Calculated properties

bare InP(110), recoil ejection of In from the surface, kick 25° from the outward normal at a random open azimuth to the In atom, which has 3 In-P bonds to the surface and lies 0.64 Å below the highest atom, 1.47 nm² cell at 0 K, one trajectory after a recoil of 6.631 eV | r2SCAN molecular dynamics | kinetic energy of the In along the normal (at 162.27 fs): 1.34 eV | kinetic energy of the In along the normal (at 199.83 fs): 0.92 eV | kinetic energy of the In along the normal (at 245.75 fs): 0.64 eV